First-principles data

Y$_6$B$_7$F$_6$ (C2/m); r²SCAN+rVV10; share of sunlight that a flat surface absorbs 64 %; plasmonic quality −ε1/ε2 at 633 nm 0.00; reflectance at 633 nm 37 %; transmittance of daylight through a film 10 nm thick 50 %; contrast of the reflectance between polarisations at 633 nm 27 points; ratio of the second-greatest to the greatest of the three principal plasma energies 0.69
LuRuSi (Pnma); r²SCAN; share of sunlight that a flat surface absorbs 49 %; plasmonic quality −ε1/ε2 at 633 nm 0.00; reflectance at 633 nm 49 %; transmittance of daylight through a film 10 nm thick 26 %
LuCoC (P4$_2$/mmc); r²SCAN; share of sunlight that a flat surface absorbs 52 %; plasmonic quality −ε1/ε2 at 633 nm 0.00; reflectance at 633 nm 51 %; transmittance of daylight through a film 10 nm thick 29 %
SrMg$_7$P (I4mm); r²SCAN; share of sunlight that a flat surface absorbs 28 %; plasmonic quality −ε1/ε2 at 532 nm 1.10; reflectance at 532 nm 74 %; transmittance of daylight through a film 10 nm thick 22 %; contrast of the reflectance between polarisations at 532 nm 3 points